[r²SCAN on HSE06 geometries] monoclinic Ga₂O₃, Ga-site Sn adjacent to O-site C (SnGa–CO), charge 0, spin 1/2, on the Ga site with 6 O at a mean 2.00 Å and the O site with 3 Ga at a mean 1.87 Å, about Cs symmetry, nucleus: Ga with 6 O at 1.95 to 2.11 Å, 3.36 Å from the atom with the most spin (remark: this charge is never the stable one): ⁶⁹Ga quadrupole coupling constant = 12.8 MHz, integrated spin magnetization in the atom's Voronoi volume = -0.001 electrons